Simulation summary

Compound  Case  Method  Remark  Result
silicon (100) surface, initially bare with p(2×2) buckled dimers, with 10.2 × 10¹⁴ H atoms/cm² adsorbed  simulation cell with a 1.18 nm² cross-section parallel to the surface  r²SCAN+rVV10  a rebuilt layer, which a real surface needn't reach; from a provisional projection  H-Si ICOHP (avg.), added H attached to 1 Si -6.08 eV; mean hydrogen–silicon bond order (ICOBI) for added hydrogen bound to 1 Si 0.94
the gas-phase dissociative ionization e⁻ + 4-ClC6H4NH2 → C6H5ClN⁺ (SMILES [NH]c1ccc(Cl)cc1) + H + 2 e⁻  parent molecule: 4-chloroaniline  r²SCAN-D4//ωB97X-D3(BJ)  -  thermochemical threshold at 0 K 11.63 eV
amorphous Al2O3 with 7.2 OH per nm²  reaction O-H* + MoOF4 → O-MoOF3* + HF, 1.11 nm² cell  r²SCAN+rVV10  one patch of a glass that a learned potential made; other bonds change too; the slab has a lower form  d_TS(H–F) of the bond formed in the reaction 1.18 Å; d_TS(Mo–O) of the bond formed in the reaction 1.89 Å; O–H separation at the saddle point for the bond that breaks 1.19 Å; Mo–F separation at the saddle point for the bond that breaks 2.41 Å; lower bound on the saddle-point imaginary frequency 580 cm^-1; ZPE contribution to the energy of the transition state measured from the separated reactants -0.02 eV
monoclinic HfO2(010) slab contacted on both sides by TiN(001)  Ti atom (bonded to 1 O at 2.07 Å and 5 N at 2.08 to 2.14 Å; bonded to the added O; in the electrode's outer plane) at interstitial O (2.1 Å into the monoclinic HfO2(010) from the electrode's outer plane) in a stack  PBEsol ΔSCF on r²SCAN geometries  atoms' shifts narrowly missed their lab check; one small model of the interface; the stack has a lower, rebuilt form; includes a wider rearrangement of the stack; atoms move off their sites  Ti 2p3/2 binding energy relative to the Fermi level, calibrated to one measured line 455.77 eV; Ti 2p core-level shift relative to the mean binding energy inside the defect-free electrode 0.25 eV; initial-state component of the Ti 2p binding-energy shift, referenced to the average peak position inside the electrode in the defect-free structure 0.26 eV; Ti 2p final-state shift vs. the mean peak position in the electrode interior in the absence of the defect -0.01 eV